DFT (LDA) gives SnGa₂ZnO₆ (space group R3) a hole effective mass m_h* harmonically averaged over directions of 1.939 m_e.
LAK predicts that GaScBr₆ (space group Fm-3m) (remark: doubtful) has a hole effective mass m_h* harmonically averaged over directions of 1.108 m_e.
DFT (r2SCAN) gives Hf₂Si₅C₇ (space group R3m) a hole effective mass m_h* harmonically averaged over directions of 0.805 m_e.
MS1 gives Y₂STeH₂ (space group P-3m1) a hole effective mass m_h* harmonically averaged over directions of 0.412 m_e.
rev-vdW-DF2 predicts that GaIn₃TeSe₂S (space group P1) (remark: doubtful: the gap is so narrow that the bands may be inverted) has a hole effective mass m_h* harmonically averaged over directions of 0.130 m_e.
GLLB-SC gives CdTl₂GeS₄ (space group I-42m) a hole effective mass m_h* harmonically averaged over directions of 0.860 m_e.
TASK predicts that CuLiRbP (space group P2₁/m) (remark: doubtful) has a hole effective mass m_h* harmonically averaged over directions of 0.357 m_e.
DFT-PBEsol gives Zr₄BaO₉ (space group Pmmn) (on the lattice of BaTi4O9) a hole effective mass m_h* harmonically averaged over directions of 1.524 m_e.
DFT-PBEsol gives SnSSe (space group I2₁2₁2₁) a hole effective mass m_h* harmonically averaged over directions of 0.438 m_e.
DFT (r2SCAN) predicts that CuSrSF (space group P4/nmm) (-1.2% uniaxial strain along [001]) (remark: doubtful) has a hole effective mass m_h* harmonically averaged over directions of 1.033 m_e.
DFT-PBEsol gives NaHgPS4 (space group I-4) a hole effective mass m_h* harmonically averaged over directions of 1.458 m_e.
OFR2 predicts that actinium oxide (space group P-3m1) (-3% biaxial strain in the (0001) plane, other dimensions held) has a hole effective mass m_h* harmonically averaged over directions of 1.100 m_e, a strain-induced change in total energy of 34.81 meV/atom and an average in-plane normal stress (+ tensile, − compressive) of -10.94 GPa.
SG4 predicts that Tl₂SiS₃ (space group C2/m) has a hole effective mass m_h* harmonically averaged over directions of 0.584 m_e.
DFT-PBEsol predicts that AlYCO (space group R-3m) (-2.4% uniaxial strain along [11-20], other dimensions held) has a hole effective mass m_h* harmonically averaged over directions of 0.425 m_e, a strain-induced change in total energy of 7.908 meV/atom and a σ_uniaxial (tensile > 0) of -7.999 GPa.
DFT-PBEsol predicts that ZnRbK₃P₂ (space group R3m) has a hole effective mass m_h* harmonically averaged over directions of 2.031 m_e.
rSCAN gives bismuth oxysulfide (space group Pnnm) (+1.5% biaxial strain in the (100) plane, other dimensions held) (remark: doubtful) a hole effective mass m_h* harmonically averaged over directions of 0.914 m_e.